Computed values

Ag2HgGeS3Te in Cm, (010) surface, 8.0 Å film / r2SCAN+D3(BJ) / E_vac − E_VBM 6.05 eV
KRhSe2 in P-3m1, (10-10) surface, 6.6 Å film / r2SCAN / E_vac − E_VBM 4.55 eV
CoC4N2H8O4 in C2/m, isolated sheet, 1L nanosheet / HSE06+D3 / E_vac − E_VBM 6.46 eV
GaAl2N3 in Cc, (010) surface, 14.1 Å film / rev-vdW-DF2 / E_vac − E_VBM 5.88 eV